First-principles data

When the (001) surface of C54 TiSi2 [Fddd] (17.0 Å film) is calculated with PBEsol, the mean distance to the nearest neighbour is 2.508 Å, the distance between the film's outermost nuclei is 14.89 Å and the shortest distance between two atoms is 2.482 Å.